DFT results

Calculations on Li<sub>2</sub>Cd<sub>3</sub>GeTe<sub>3</sub>Se<sub>2</sub>S (P1) with r2SCAN+rVV10 yield a modulus of rigidity (G) of 16 GPa and a tensile modulus of 43 GPa.